Calculated properties

According to r²SCAN, monoclinic La2PdCu6Al3 [P2/m] has a per-atom electron population of the occupied La(5d) states of 2.4, a centroid of the occupied La 5d PDOS (EF = 0) of -2.43 eV, a per-atom electron population of the occupied La(4f) states of 0.2, a centroid of the occupied La 4f PDOS (EF = 0) of -2.12 eV, a per-atom electron population of the occupied Pd(4d) states of 9.4 and a centroid of the occupied Pd 4d PDOS (EF = 0) of -3.25 eV.

According to r²SCAN, orthorhombic Sc5Ni4Ge6 [Immm] has a per-atom electron population of the occupied Ge(4p) states of 3.2 and a centroid of the occupied Ge 4p PDOS (EF = 0) of -3.41 eV.

According to r2SCAN+rVV10, tetragonal TlBiSnBr6 [P4_2nm] has a per-atom electron population of the occupied Tl(6s) states of 2.0, a thallium 6s band centre (filled states only, valence band top at zero) of -3.91 eV, a per-atom electron population of the occupied Tl(6p) states of 0.8, a per-atom electron population of the occupied Bi(6s) states of 2.0, a bismuth 6s band centre (filled states only, valence band top at zero) of -10.37 eV and a per-atom electron population of the occupied Bi(6p) states of 2.0.

According to r²SCAN, orthorhombic Sc6RhIn5 [Cmmm] has a per-atom electron population of the occupied Sc(3d) states of 1.9, a centroid of the occupied Sc 3d PDOS (EF = 0) of -1.97 eV, a per-atom electron population of the occupied Rh(4d) states of 8.4, a centroid of the occupied Rh 4d PDOS (EF = 0) of -2.73 eV, a per-atom electron population of the occupied In(5s) states of 1.2 and a centroid of the occupied In 5s PDOS (EF = 0) of -6.30 eV.

According to r²SCAN, rhombohedral Ta2V3Ge [R-3m] has a per-atom electron population of the occupied Ge(4p) states of 3.1 and a centroid of the occupied Ge 4p PDOS (EF = 0) of -3.87 eV.

According to r²SCAN, trigonal ordered Hf0.75Ti0.25Sb0.5As0.5 [P3m1] has a per-atom electron population of the occupied Sb(5p) states of 3.7, a centroid of the occupied Sb 5p PDOS (EF = 0) of -3.27 eV, a per-atom electron population of the occupied As(4s) states of 1.5, a centroid of the occupied As 4s PDOS (EF = 0) of -12.31 eV, a per-atom electron population of the occupied As(4p) states of 3.8 and a centroid of the occupied As 4p PDOS (EF = 0) of -4.34 eV.

At the r²SCAN level, Y4MgZn2Ga [R-3m] shows a per-atom electron population of the occupied Y(4d) states of 2.4, a centroid of the occupied Y 4d PDOS (EF = 0) of -1.55 eV, a per-atom electron population of the occupied Zn(3d) states of 9.9, a centroid of the occupied Zn 3d PDOS (EF = 0) of -7.06 eV, a per-atom electron population of the occupied Ga(4s) states of 1.2 and a centroid of the occupied Ga 4s PDOS (EF = 0) of -6.29 eV.

At the r2SCAN+U level, monoclinic CaMnF5 [C2/c] shows a per-atom electron population of the occupied Mn(3d) states of 4.7, a manganese 3d band centre (filled states only, valence band top at zero) of -3.56 eV, a per-atom electron population of the occupied F(2p) states of 5.7 and a fluorine 2p band centre (filled states only, valence band top at zero) of -3.63 eV.

According to r²SCAN, tetragonal Sr2AlHO3 [I4mm] has a per-atom electron population of the occupied Al(3p) states of 0.7, an aluminum 3p band centre (filled states only, valence band top at zero) of -3.78 eV, a per-atom electron population of the occupied O(2p) states of 5.3, an oxygen 2p band centre (filled states only, valence band top at zero) of -2.23 eV, a per-atom electron population of the occupied H(1s) states of 1.5 and a hydrogen 1s band centre (filled states only, valence band top at zero) of -1.81 eV.

According to r²SCAN, monoclinic Ti4Au3Sn2 [C2/m] has a per-atom electron population of the occupied Ti(3d) states of 3.0, a centroid of the occupied Ti 3d PDOS (EF = 0) of -1.86 eV, a per-atom electron population of the occupied Au(5d) states of 9.6, a centroid of the occupied Au 5d PDOS (EF = 0) of -5.49 eV, a per-atom electron population of the occupied Sn(5s) states of 1.5 and a centroid of the occupied Sn 5s PDOS (EF = 0) of -8.35 eV.

At the r²SCAN level, rhombohedral Y3Zr3NbN8 [R-3m] shows a per-atom electron population of the occupied Y(4d) states of 1.5, a centroid of the occupied Y 4d PDOS (EF = 0) of -3.85 eV, a per-atom electron population of the occupied Zr(4d) states of 2.2, a centroid of the occupied Zr 4d PDOS (EF = 0) of -4.21 eV, a per-atom electron population of the occupied Nb(4d) states of 2.9 and a centroid of the occupied Nb 4d PDOS (EF = 0) of -4.91 eV.

At the r²SCAN level, rhombohedral SrIr2PdGa4 [R-3m] shows a per-atom electron population of the occupied Ga(4p) states of 2.2 and a centroid of the occupied Ga 4p PDOS (EF = 0) of -3.71 eV.

At the r²SCAN level, tetragonal ZnCr5S8 [I-4m2] shows a per-atom electron population of the occupied Zn(3d) states of 10, a zinc 3d band centre (filled states only, valence band top at zero) of -7.30 eV, a per-atom electron population of the occupied Cr(3d) states of 4.7, a chromium 3d band centre (filled states only, valence band top at zero) of -2.61 eV, a per-atom electron population of the occupied S(3p) states of 4.8 and a sulfur 3p band centre (filled states only, valence band top at zero) of -3.67 eV.

At the r²SCAN level, Pd14ZnBi [P4/mmm] shows a per-atom electron population of the occupied Bi(6p) states of 2.9 and a centroid of the occupied Bi 6p PDOS (EF = 0) of -4.77 eV.

At the r2SCAN+rVV10 level, Cr3Nb5Se20 [Pm] shows a per-atom electron population of the occupied Cr(3d) states of 4.8, a centroid of the occupied Cr 3d PDOS (EF = 0) of -2.44 eV, a per-atom electron population of the occupied Nb(4d) states of 4.0, a per-atom electron population of the occupied Se(4p) states of 4.3 and a centroid of the occupied Se 4p PDOS (EF = 0) of -3.69 eV.

At the r²SCAN level, tetragonal Y2NiAuAl6 [P4mm] shows a per-atom electron population of the occupied Al(3p) states of 2.3 and a centroid of the occupied Al 3p PDOS (EF = 0) of -3.23 eV.

At the r²SCAN level, tetragonal CaTaVIr2 [I-4m2] shows a per-atom electron population of the occupied Ta(5d) states of 4.1, a centroid of the occupied Ta 5d PDOS (EF = 0) of -3.13 eV, a per-atom electron population of the occupied V(3d) states of 3.9, a centroid of the occupied V 3d PDOS (EF = 0) of -2.25 eV, a per-atom electron population of the occupied Ir(5d) states of 8.0 and a centroid of the occupied Ir 5d PDOS (EF = 0) of -3.75 eV.

At the r²SCAN level, tetragonal Cu4Au4Al3 [I4/mmm] shows a per-atom electron population of the occupied Cu(3d) states of 9.8, a centroid of the occupied Cu 3d PDOS (EF = 0) of -2.99 eV, a per-atom electron population of the occupied Au(5d) states of 9.6, a centroid of the occupied Au 5d PDOS (EF = 0) of -5.63 eV, a per-atom electron population of the occupied Al(3p) states of 2.5 and a centroid of the occupied Al 3p PDOS (EF = 0) of -4.72 eV.

According to r²SCAN, tetragonal Cu5ZnGa2 [I4/mmm] has a per-atom electron population of the occupied Ga(4p) states of 2.7 and a centroid of the occupied Ga 4p PDOS (EF = 0) of -4.57 eV.

According to r²SCAN, monoclinic EuYF5 [C2/c] has a per-atom electron population of the occupied Eu(5d) states of 0.6, a europium 5d band centre (filled states only, valence band top at zero) of -8.37 eV, a per-atom electron population of the occupied Eu(4f) states of 7.0, a europium 4f band centre (filled states only, valence band top at zero) of -0.09 eV, a per-atom electron population of the occupied Y(4d) states of 0.9 and an yttrium 4d band centre (filled states only, valence band top at zero) of -8.69 eV.

According to r²SCAN, Fe2Co3Al [Cmmm] has a per-atom electron population of the occupied Fe(3d) states of 6.6, a centroid of the occupied Fe 3d PDOS (EF = 0) of -3.29 eV, a per-atom electron population of the occupied Co(3d) states of 7.9, a centroid of the occupied Co 3d PDOS (EF = 0) of -2.38 eV, a per-atom electron population of the occupied Al(3p) states of 2.6 and a centroid of the occupied Al 3p PDOS (EF = 0) of -4.12 eV.

At the r²SCAN level, Ti6FeCo [Amm2] shows a per-atom electron population of the occupied Ti(3d) states of 2.9, a centroid of the occupied Ti 3d PDOS (EF = 0) of -1.51 eV, a per-atom electron population of the occupied Fe(3d) states of 6.9, a centroid of the occupied Fe 3d PDOS (EF = 0) of -2.09 eV, a per-atom electron population of the occupied Co(3d) states of 7.9 and a centroid of the occupied Co 3d PDOS (EF = 0) of -2.41 eV.

At the r²SCAN level, AcPd2Al3 [P6/mmm] shows a per-atom electron population of the occupied Ac(6d) states of 2.3, a centroid of the occupied Ac 6d PDOS (EF = 0) of -2.44 eV, a per-atom electron population of the occupied Ac(5f) states of 0.4, a centroid of the occupied Ac 5f PDOS (EF = 0) of -3.01 eV, a per-atom electron population of the occupied Pd(4d) states of 9.3 and a centroid of the occupied Pd 4d PDOS (EF = 0) of -3.42 eV.

At the r2SCAN+rVV10 level, monoclinic C5H6AgNO3 [P2_1/c] shows a per-atom electron population of the occupied Ag(4d) states of 9.8, a silver 4d band centre (filled states only, valence band top at zero) of -1.93 eV, a per-atom electron population of the occupied C(2p) states of 2.5, a carbon 2p band centre (filled states only, valence band top at zero) of -5.67 eV, a per-atom electron population of the occupied O(2p) states of 4.7 and an oxygen 2p band centre (filled states only, valence band top at zero) of -4.00 eV.